Within DFT-HSE06, a (100)-oriented NiYP2 surface (I-4m2) (9.4 Å slab) is found to have a work function of 3.98 eV. Tl substituting for Rb (site 2 of 2) in CsRb4I5 (R-3m) (1 in 12) was studied in PBEsol+D3(BJ) (remark: doubtful: it includes the strain energy of another functional's geometry), where its substitution energy equals 2.11 eV. Ti8Co6PdPt (P2/m) was studied in DFT-PBEsol (remark: doubtful), where its net magnetic moment equals 0.15 μB/atom. Within r²SCAN+rVV10, a (11-20)-oriented CaAl2Si2-type Mg2BaAs2 surface (P-3m1) (8.9 Å slab) is found to have an ionization energy of 4.21 eV. a (110)-oriented GaAu2Y3 surface (P4/mmm) (5.0 Å slab) was studied in DFT-HSE06, where its work function equals 3.35 eV. a (11-20)-oriented CoFe5 surface (P-3m1) (7.9 Å slab) was studied in vdW-DF2, where its net magnetic moment equals 2.29 μB/atom. Within r²SCAN+rVV10+SOC, Ga2FeLa8 (P-1) is found to have a density of states within about 0.4 eV of the Fermi level of 0.906 states/eV per atom. ZrNAt (Pmmn) was studied in DD-r²SCANH, where its calculated band gap equals 1.84 eV.